InGaZnO4 (amorphous, 6.9 surface OH per nm²), N atom (bonded to 2 C and Ti, and to Ga of the surface) of intact adsorbed Ti(NMe2)4, adsorbed at a surface density of 0.86 × 10¹⁴ per cm² by r2SCAN ΔSCF on r2SCAN+rVV10 geometries (remark: its lab check passed, but had no case like this; one small patch, and a learned potential made the glass; the surface is metastable, as it has a lower form) => N 1s binding energy (referenced to the vacuum level of the adsorbate-free surface, calibrated to one measured line) 403.25 eV